Simulation summary

tetragonal Al5Ti2Li [P4/mmm] / r2SCAN / density: 3.21 g/cm³ / states at Fermi level: 0.306 per eV per atom